First-principles data

CdSe₄Sn₃ (#123), (110)-oriented surface, 5.9 Å thick layer / DFT-HSE06 / electron affinity χ: 3.49 eV
B₇Mg (#74), substitutional Sn impurity at the B site (Sn_B) (site 5 of 5), 1 out of 56 / DFT-PBEsol (remark: doubtful: it relaxed to a cell whose proportions differ from the given one's by over 8%) / substitution energy: 6.27 eV